{"formula": "Si(111) with a full top-site H termination (one H per top Si atom) after adsorbing 5.2 HCl per nm²", "case": "reaction HCl(g) → HCl(surface, split or whole), 1.15 nm^2 surface supercell", "xc": "r2SCAN+rVV10", "remark": "this method missed its lab check on metals; a rebuilt layer, which a real surface needn't reach", "mean ΔE_rxn from zero up to this coverage [eV]": -0.71, "mean reaction energy between 3.5 nm⁻² and this coverage [eV]": -0.75}
{"formula": "rearranged form of bare monoclinic HfO2(001), after adsorbing 8.5 HBr per nm²", "case": "reaction HBr(g) → HBr(surface, split or whole), 1.05 nm² cell", "xc": "RPBE//r2SCAN+rVV10", "remark": "not checked against measurements; a rebuilt layer, which a real surface needn't reach", "mean ΔE_rxn from zero up to this coverage [eV]": -0.59, "mean reaction energy between 5.7 nm⁻² and this coverage [eV]": 0.06}
{"formula": "initially bare Al(110), after adsorbing 8.9 F per nm²", "case": "reaction F(g) → F(surface), 0.90 nm² cell", "xc": "rev-vdW-DF2//r2SCAN+rVV10", "remark": "r2SCAN+rVV10 missed its lab check; a rebuilt layer, which a real surface needn't reach", "mean ΔE_rxn from zero up to this coverage [eV]": -5.73}
{"formula": "bare Cu(110) following hydrogen adsorption, 8.4 × 10¹⁴ cm⁻² H added", "case": "reaction 1/2 H2(g) → H(surface), 0.72 nm^2 surface supercell", "xc": "r2SCAN+rVV10", "remark": "this method missed its lab check", "mean ΔE_rxn from zero up to this coverage [eV]": -0.30, "mean reaction energy between 5.6 nm⁻² and this coverage [eV]": -0.29}
{"formula": "β-Si₃N₄(0001) with 6.0 OH and 6.0 NH per nm², after replacing 2.0 OH per nm² by Cl", "case": "reaction OH(surface) + HCl(g) → Cl(surface) + H2O(g), 1.50 nm^2 surface supercell", "xc": "HSE06//r2SCAN+rVV10", "remark": "not checked against measurements; the starting surface has a lower form", "mean ΔE_rxn from zero up to this coverage [eV]": 0.26, "mean reaction energy between 0.7 nm⁻² and this coverage [eV]": 0.24}
{"formula": "hydroxylated monoclinic ZrO₂ (-111) surface with 4.5 bridging OH/nm², after uptake of 4.5 HF/nm²", "case": "reaction HF(g) → HF(surface, split or whole), 1.33 nm^2 surface supercell", "xc": "r2SCAN+rVV10", "remark": "not checked against measurements; a rebuilt layer, which a real surface needn't reach", "mean ΔE_rxn from zero up to this coverage [eV]": -1.78, "mean reaction energy between 3.0 nm⁻² and this coverage [eV]": -1.72}
{"formula": "initially clean RuAl(110) after adsorption of 1.0 F atoms per nm²", "case": "reaction HF(g) → F(surface) + 1/2 H2(g), 1.00 nm^2 surface supercell", "xc": "r2SCAN+rVV10", "remark": "this method missed its lab check; r2SCAN+rVV10's magnetism here may be an artefact", "mean ΔE_rxn from zero up to this coverage [eV]": -0.96}
{"formula": "bare Ru(0001) following fluorine adsorption, 4.0 × 10¹⁴ cm⁻² F added", "case": "reaction F(g) → F(surface), 0.76 nm^2 surface supercell", "xc": "RPBE//r2SCAN+rVV10", "remark": "r2SCAN+rVV10 missed its lab check", "mean ΔE_rxn from zero up to this coverage [eV]": -3.71}